Calculated properties

When the (01-12) surface of BaCo2(PO4)2 (space group R-3) (ending in O over Co, from the bulk band edges) is calculated with r²SCAN+U, the VBM depth below vacuum is 6.1 eV.

When the (11-20) surface of MgSe (space group R3m) (ending in MgSe over MgSe, from the bulk band edges) is calculated with r²SCAN+rVV10, the VBM depth below vacuum is 6.6 eV.

When the (100) surface of Y2P4O13 (space group C2221) (ending in half a plane of O over 2 O, from the bulk band edges) is calculated with HSE, the VBM depth below vacuum is 9.7 eV.

We ran r²SCAN on the (001) facet of monoclinic potassium europium palladium oxide (KEuPdO3) (space group #12) (outermost layer K, subsurface O, from the bulk band edges) and found that its VBM depth below vacuum is 2.4 eV.

When a triclinic WLuO4Cl(001) slab (space group #2) (outermost layer O, subsurface W, from the bulk band edges) is calculated with r²SCAN, the VBM depth below vacuum is 8.6 eV.

We ran r²SCAN+rVV10 on the (100) facet of orthorhombic thallium silver telluride (TlAgTe) (space group #62) (outermost layer Te, subsurface Ag, from the bulk band edges) and found that its VBM depth below vacuum is 5.1 eV.

We ran r²SCAN on a tetragonal Hg2CuBS4(102) slab (space group #82) (outermost layer 2 S, subsurface CuHg2BS, from the bulk band edges) and found that its VBM depth below vacuum is 5.4 eV.

When the (10-1) facet of monoclinic calcium ruthenium oxide (Ca4Ru2O9) (space group #14) (outermost layer O, subsurface Ca3O, from the bulk band edges) is calculated with HSE, the VBM depth below vacuum is 5.2 eV.

When the (10-2) facet of monoclinic potassium silver fluoride (K2AgF4) (space group #14) (outermost layer K, subsurface F and F, from the bulk band edges) is calculated with r²SCAN, the VBM depth below vacuum is 5.4 eV.

When the (110) facet of monoclinic barium aluminum oxide (BaAl4O7) (space group #15) (outermost layer AlO, subsurface O, from the bulk band edges) is calculated with r²SCAN, the VBM depth below vacuum is 5.6 eV.

When the (111) surface of Ru2CrGe (space group Fm-3m) (ending in Ru over Cr, from the bulk band edges) is calculated with HSE, the VBM depth below vacuum is 3.9 eV.

We ran r²SCAN on an orthorhombic InSbS4(010) slab (space group #74) (outermost layer half a layer of SbS2, subsurface S, from the bulk band edges) and found that its VBM depth below vacuum is 6.6 eV.

We ran HSE on a rhombohedral SrGeF6(01-12) slab (space group #148) (outermost layer F, subsurface 2 F, from the bulk band edges) and found that its VBM depth below vacuum is 11.0 eV.

When a triclinic C9H9ClCuN5(111) slab (space group #2) (outermost layer H, subsurface CHCl, from the bulk band edges) is calculated with HSE, the VBM depth below vacuum is 6.6 eV.

We ran r²SCAN on the (10-14) facet of rhombohedral yttrium scandium nitride (YScN2) (space group #166) (outermost layer YScN2, subsurface YScN2, from the bulk band edges) and found that its VBM depth below vacuum is 3.5 eV.

We ran HSE on the (103) surface of Ag2CdGeS4 (space group I-42m) (ending in Ag over S, from the bulk band edges) and found that its VBM depth below vacuum is 6.2 eV.

When the (011) facet of monoclinic yttrium molybdenum oxide (Y2Mo4O15) (space group #14) (outermost layer O, subsurface 2 O, from the bulk band edges) is calculated with r²SCAN, the VBM depth below vacuum is 8.1 eV.

When an orthorhombic-I ZrO2(001) slab (outermost layer O, subsurface Zr, from the bulk band edges) is calculated with HSE, the VBM depth below vacuum is 8.4 eV.

We ran HSE on the (0001) surface of Ba2H3Br (space group P-3m1) (ending in half a plane of Br over Ba, from the bulk band edges) and found that its VBM depth below vacuum is 5.3 eV.

When a triclinic C12H12CdI2N6(11-1) slab (space group #2) (outermost layer 2 H, subsurface 2 H and C2I, from the bulk band edges) is calculated with HSE, the VBM depth below vacuum is 6.2 eV.

We ran HSE on the (100) surface of Sr2P4O12·6H2O (space group P-1) (ending in Sr over O, from the bulk band edges) and found that its VBM depth below vacuum is 8.0 eV.

We ran HSE on a monoclinic CoCa2SbO6(010) slab (space group #14) (outermost layer 2 O, subsurface Ca, from the bulk band edges) and found that its VBM depth below vacuum is 7.5 eV.

When a spinel Fe2MgO4(310) slab (outermost layer half a layer of FeO2, subsurface O, from the bulk band edges) is calculated with r²SCAN+U, the VBM depth below vacuum is 6.2 eV.

We ran HSE on the (10-12) facet of trigonal calcium vanadium oxide (Ca2VO3) (space group #164) (outermost layer Ca2VO3, subsurface Ca2VO3, from the bulk band edges) and found that its VBM depth below vacuum is 2.4 eV.

When the (001) surface of Ag2In2TeSe3 (space group C2) (ending in Ag over Te, from the bulk band edges) is calculated with r²SCAN+rVV10, the VBM depth below vacuum is 5.3 eV.

When a double perovskite GdSr2SbO6(010) slab (outermost layer O, subsurface O and SrO, from the bulk band edges) is calculated with r²SCAN, the VBM depth below vacuum is 6.4 eV.

When the (010) surface of MgCdTe2 (space group Amm2) (ending in half a plane of CdTe over MgTe, from the bulk band edges) is calculated with HSE, the VBM depth below vacuum is 5.3 eV.

We ran r²SCAN on a monoclinic KAuI4O12(100) slab (space group #5) (outermost layer half a layer of O, subsurface half a layer of O and I, from the bulk band edges) and found that its VBM depth below vacuum is 8.2 eV.

We ran HSE on the (100) facet of orthorhombic tantalum platinum sulfide (Ta2Pt3S8) (space group #55) (outermost layer S, subsurface Pt, S, S, Ta and S, from the bulk band edges) and found that its VBM depth below vacuum is 5.8 eV.

When the (102) facet of monoclinic lanthanum arsenide (LaAs2) (space group #14) (outermost layer LaAs2, subsurface LaAs2, from the bulk band edges) is calculated with r²SCAN+rVV10, the VBM depth below vacuum is 3.6 eV.

We ran HSE on a trigonal Al3Sr3Ge2SbO14(10-10) slab (space group #150) (outermost layer O, subsurface Sr, from the bulk band edges) and found that its VBM depth below vacuum is 8.3 eV.

When the (10-11) surface of 2H-AuAlO2 (space group P63/mmc) (ending in O over Au (out of AuO) and Al, from the bulk band edges) is calculated with r²SCAN, the VBM depth below vacuum is 5.7 eV.